Computed values

r2SCAN predicts that B1 La1 Rh3 Sn1 (Cmcm, no. 63) has a real part of the dielectric function at 633 nm of 4.0 and an imaginary part of the relative permittivity at 633 nm of 20.
r2SCAN predicts that Co3 Ge1 (Pm$\bar{3}$m, no. 221) has a plasma frequency of 6.00 eV, a √⟨v_F²⟩ of 4.75 ×10⁵ m/s, a bulk resistivity × electron mean free path of 8.29 ×10⁻¹⁶ Ω m² and a spin polarization of the current of 68 %.
r²SCAN+rVV10 predicts that Cl1 I2 (C2, no. 5) has an E$_{hull}$ of 22 meV per atom, a cohesive energy of the solid of 1.56 eV/atom, a mass density of 4.29 g/cc and a formation energy per atom including spin-orbit coupling of -0.160 eV/atom.
r2SCAN gives Ba1 P2 Pt3 (C2/m, no. 12) a per-atom electron population of the occupied Ba(5p) states of 6.0, a VBM-referenced center of mass of the occupied Ba 5p partial DOS of -13.30 eV, a per-atom electron population of the occupied Pt(5d) states of 9.1, a VBM-referenced center of mass of the occupied Pt 5d partial DOS of -3.23 eV, a per-atom electron population of the occupied P(3p) states of 3.7 and a VBM-referenced center of mass of the occupied P 3p partial DOS of -4.56 eV.
r2SCAN gives Sn2OClF (Cmme) a mean Sn Bader volume of 20.7 Å^3, a mean O Bader volume of 13.6 Å^3, a mean Cl Bader volume of 28.5 Å^3 and a mean F Bader volume of 13.8 Å^3.
r2SCAN gives As1 C1 Ta1 Ti1 (P$\bar{6}$m2, no. 187) a magnitude of e²qQ/h at the Ta site of 68.1 MHz, a highest nuclear quadrupole resonance frequency of tantalum of 14.6 MHz, an electric field gradient V$_{zz}$ at C of 0.18 ×10²¹ V/m² and a (V$_{xx}$ − V$_{yy}$)/V$_{zz}$ at the C site of 0.00.
r2SCAN predicts that B1 Co2 Ni1 Sc1 (P4/mmm, no. 123) has a colour parameter L* of 78, a CIELAB a* (+ red, − green) of -2, a b* (CIELAB color) of 5 and a CIE 1976 a,b chroma of 6.
r2SCAN gives Hf2PdPtSn2 (Pm) a bulk-to-shear modulus ratio of 2.09, a longitudinal wave velocity of 4.48 km/s, a S-wave velocity V$_S$ of 2.42 km/s, an average sound speed v$_{avg}$ of 2.70 km/s, a Debye temperature of 291 K and a minimum phonon thermal conductivity of 0.68 W m-1 K-1.